* Tl$_2$MnF$_6$ (space group Fm$\bar{3}$m): r²SCAN+U largest site-resolved magnetic moment 2.49 μ_B, volume magnetization μ$_{0M}$ 0.00 T, energy of the lowest non-ferromagnetic order relative to the ferromagnetic state -1 meV per magnetic atom
* Tl$_2$MgTe$_2$ (space group P$\bar{3}$m1): r²SCAN+rVV10 crystal density 7.18 g/cm3, cohesive energy 2.86 eV/atom, total density of states (TDOS) at E$_F$ 0.07 per eV per atom
* LuCuS$_2$ (space group Pnma): DFT-PBE crystal density 6.27 g/cm3, decomposition energy (negative if stable) 6 meV/atom, cohesive energy 4.79 eV/atom
* scheelite-type lutetium orthovanadate (space group I4$_1$/a): DFT-r2SCAN crystal density 7.09 g/cm3, decomposition energy (negative if stable) 21 meV/atom, cohesive energy 6.62 eV/atom; vs observed: LuVO4 (zircon-type, I41/amd): density = 6.266 g/cm³ (single crystal, 296 K, X-ray density, single-crystal X-ray diffraction)